Hf4NiSi (space group I422), Au substituting for Ni, 1 in 4 by r²SCAN+rVV10 => ΔE_sub 0.01 eV
In3Ga2Al3As8 (space group Cm, no. 8), S atom occupying an As lattice site (site 4 of 8), 1 in 24 by DFT-r2SCAN (remark: doubtful) => ΔE_sub 0.37 eV
L12 PtNi3 (space group Pm-3m), Cu substituting for Pt, 1 in 8 by r²SCAN+rVV10 (remark: doubtful: the cells may be in different spin or electronic states, so their differences needn't come from the stated change) => ΔE_sub 0.54 eV
Hf2TaMoSi2 (space group Pmc21, no. 26), vanadium atom occupying a Ta lattice site, 1 in 4 by DFT-PBEsol => ΔE_sub 0.06 eV
MoFeRh14 (space group P4/mmm, no. 123), Pd atom occupying a Rh lattice site (site 2 of 5), 1 in 28 by BEEF-vdW (remark: doubtful: it includes the strain energy of another functional's geometry) => ΔE_sub -0.02 eV
La2PtGe3 (space group Pmm2, no. 25), K atom occupying a La lattice site (next to 8 Ge and 4 Pt), 1 in 8 by DFT-PBEsol => ΔE_sub 2.61 eV
Sr2PtNiO6 (space group R-3, no. 148), Na atom occupying a Sr lattice site, 1 in 6 by DFT-r2SCAN => ΔE_sub 4.49 eV
WAl5 (space group P6322, no. 182), Re atom occupying a W lattice site, 1 in 6 by DFT-r2SCAN => ΔE_sub -0.38 eV
Pd6SnBi2 (space group Cm, no. 8), Sb atom occupying a Sn lattice site, 1 in 4 by BLYP (remark: doubtful: it includes the strain energy of another functional's geometry) => ΔE_sub 0.41 eV
kyanite (Al2SiO5) (space group P-1), W substituting for Al (site 1 of 4), 1 in 8 by DFT-PBEsol => ΔE_sub 6.81 eV
CrB-type NbB (space group Cmcm), Cl substituting for B, 1 in 14 by DFT-r2SCAN => ΔE_sub 5.36 eV
Cd2GeAs4 (space group Pnma, no. 62), Au atom occupying a Cd lattice site, 1 in 8 by PET-OMAD-S+D3(BJ) (machine-learned potential) => ΔE_sub 0.44 eV
Pb8STe7 (space group P-1, no. 2), In atom occupying a Pb lattice site (site 2 of 4), 1 in 16 by DFT-HSE06 => ΔE_sub 0.56 eV
Ta2NbVN4 (space group P-6m2), O substituting for N (next to 3 Ta and 3 V), 1 in 16 by WC (remark: doubtful: it includes the strain energy of another functional's geometry) => ΔE_sub -0.99 eV
Ag2CdGeS4 (space group Pmn21, no. 31), Br atom occupying a S lattice site (site 2 of 3), 1 in 16 by DFT-PBEsol => ΔE_sub 0.66 eV
lithium trititanate (Li2Ti3O7) (space group P21/m, no. 11), Nb atom occupying a Ti lattice site (site 3 of 3), 1 in 12 by DFT-HSE06 (remark: doubtful: it includes the strain energy of another functional's geometry) => ΔE_sub 2.45 eV
Pd2Ge (space group P31m, no. 157), Pb atom occupying a Ge lattice site (site 1 of 2), 1 in 9 by MACE-MPA-0 (machine-learned potential) => ΔE_sub 1.78 eV
Zn4Se3Te (space group Amm2, no. 38), Sb atom occupying a Te lattice site, 1 in 4 by DFT-PBEsol (remark: doubtful) => ΔE_sub 1.52 eV
TiTaWAl (space group F-43m, no. 216), Sc atom occupying a Ti lattice site, 1 in 8 by DFT-PBEsol => ΔE_sub 0.27 eV
Ti6Pt7Al16 (space group Fm-3m), Ni substituting for Pt (site 1 of 2), 1 in 7 by SCAN (remark: doubtful: it includes the strain energy of another functional's geometry) => ΔE_sub 1.67 eV
C49 titanium disilicide, Cd atom occupying a Si lattice site (12-fold site), 1 in 20 by SevenNet-l3i5 (machine-learned potential) => ΔE_sub 1.68 eV
Au3TaSe4 (space group P-43m, no. 215), vanadium atom occupying a Ta lattice site, 1 in 4 by DFT-r2SCAN => ΔE_sub 0.63 eV
Zr2AuAl2 (space group P4/mbm, no. 127), Pt atom occupying an Au lattice site, 1 in 8 by r²SCAN+SOC => ΔE_sub -1.03 eV
In3AlN3As (space group P3m1), Sn substituting for As, 1 in 4 by DFT-r2SCAN => ΔE_sub 2.30 eV